Computed values

## α-Al2O3 (R-3c), Ge on Al's site next to N on O's site, charge -1, spin 1/2, about C1 symmetry, nucleus: O with 3 Al at 1.81 to 1.94 Å and 1 Ge at 2.20 Å, 2.2 Å from the atom with the most spin
PBEsol on HSE06 geometries results
remark: this charge is never the stable one
¹⁷O isotropic hyperfine coupling constant: -43.3 MHz
anisotropic part b of the ¹⁷O hyperfine interaction (A∥ = a_iso + 2b): -8.18 MHz
¹⁷O quadrupolar coupling constant CQ: 1.94 MHz
Voronoi atomic spin population ρ: 0.055 electrons

## Ru2Al3 (I4/mmm), N at a vacancy of Ru near Ru on Al's site, replacing one 2a Al atom
RPBE + defect scattering theory results
remark: not checked against measurements
direction-averaged residual resistivity per atomic percent in the dilute limit: 99.5 μΩ cm per at.%